Calculated properties

HSE06 on r²SCAN geometries run on amorphous InGaZnO4 of low density (4.75 g/cm³), hydroxyl's H at interstitial H (charge +1) (remark: such values missed their lab check, which had only other elements; a learned potential made the glass; some sites aren't minima in HSE06; some sites include a lasting rearrangement of the glass) finished: mean magnitude of the ²H quadrupolar coupling constant C_Q over 32 sites = 0.255 MHz, min. absolute ²H QCC (C_Q, 32 sites) = 0.114 MHz, ²H nuclear quadrupole coupling constant C_Q (absolute value, maximum over 32 sites) = 0.313 MHz, spread (1 s.d.) in the absolute value of the nuclear quadrupole coupling constant C_Q of ²H among 32 sites = 0.049 MHz, average absolute value of C_Q(²H) across the 4 O–H sites whose O has 1 Ga and 1 Zn bonded neighbors = 0.243 MHz, size of the quadrupole coupling C_Q of ²H (mean over the 4 sites where its O is bonded to 2 In) = 0.290 MHz